CuTi6N4 in Cmcm by r2SCAN meta-GGA -> enthalpy of formation -1.5 eV atom⁻¹
Y2Ti2Ge2C in I4/mmm by r2SCAN meta-GGA -> enthalpy of formation -1.0 eV atom⁻¹